DFT results

## HfZrMoAu (F-43m)
PET-OMat-S (machine-learned potential) results
bulk modulus: 153 GPa

## Ba4PI2Br3 (Cm)
PET-OMat-S (machine-learned potential) results
bulk modulus: 12 GPa

## MgSc2Hf (P4/mmm)
PBEsol results
bulk modulus: 62 GPa

## Ta2Al3Si (Fmmm)
PET-MAD-S 1.6 (machine-learned potential) results
bulk modulus: 100 GPa

## ordered ZnSiP0.5Sb1.5 (C2)
MACE-MPA-0 (machine-learned potential) results
bulk modulus: 57 GPa

## NaAlSe2 (R-3m)
PBEsol results
bulk modulus: 52 GPa

## SrMgCu2Si2 (P-3m1)
HSE06 results
bulk modulus: 71 GPa

## Ti6Ga2O (P-3m1)
HISS results
remark: doubtful: the cell is unstable against strain in DFT
bulk modulus: 157 GPa

## W2IrPt (Cmmm)
PET-MAD-S 1.6 (machine-learned potential) results
bulk modulus: 279 GPa

## W2V4C5Si (P3m1)
PBEsol results
bulk modulus: 296 GPa

## MgCuIn (F-43m)
PBEsol results
bulk modulus: 64 GPa

## HfTiNbAu (P4mm)
PBEsol results
bulk modulus: 151 GPa

## Zr4CB3 (P2/m)
MACE-MPA-0 (machine-learned potential) results
bulk modulus: 154 GPa

## InGa3Al2Sb6 (Pmm2)
PBEsol results
bulk modulus: 51 GPa

## InGa2Al3P6 (P3m1)
HSE06 results
bulk modulus: 85 GPa

## LiCd2GaO4 (I-42m)
PBEsol results
bulk modulus: 89 GPa